DFT results

Task: estimate the r²SCAN result for Cs2Li2CuGaS4 (Ibam).
Answer: volume per atom 23 A^3/atom

Q: What does r²SCAN give for SrMgTe2 (R-3m)?
A: The volume per atom is 32 A^3/atom.

Q: What does r²SCAN give for CaZr3C2N2 (R-3m)?
A: The volume per atom is 13 A^3/atom.

Task: estimate the HSEsol result for Ag8BiIn8Te7S7At (P1).
Answer: volume per atom 29 A^3/atom

Q: What does r²SCAN give for RhPtGe2 (P2_1/m)?
A: The volume per atom is 16 A^3/atom.

Q: What does HSE06+D3 give for LiCdInS3 (Cm)?
A: The volume per atom is 22 A^3/atom.

Q: What does PBE0 give for Lu2Mg3O6 (C2/m)?
A: The volume per atom is 12 A^3/atom.

Q: What does r²SCAN+rVV10 give for GaAl2As3 (Pbca)?
A: The volume per atom is 24 A^3/atom.

Q: What does HSE06 give for MgZr3Sn3O13 (P63)?
A: The volume per atom is 12 A^3/atom.

Q: What does r²SCAN give for ordered Sn1.5Si0.5O6P (P1)?
A: The volume per atom is 14 A^3/atom.

Q: What does r²SCAN+rVV10 give for RbAlTiO4 (P21/m)?
A: The volume per atom is 13 A^3/atom.

Q: What does r²SCANh give for Ag2GaBO4 (I-4)?
A: The volume per atom is 11 A^3/atom.

Q: What does r²SCAN give for Ta3Cr3N (Fd-3m)?
A: The volume per atom is 13 A^3/atom.

Q: What does LDA give for Li2PrAlO4 (I-42m)?
A: The volume per atom is 11 A^3/atom.

Task: estimate the r²SCAN+rVV10 result for K2Se3S22 (C2).
Answer: volume per atom 29 A^3/atom

Q: What does r²SCAN+rVV10 give for Cs5Cu2In2ReSe10 (C2/c)?
A: The volume per atom is 33 A^3/atom.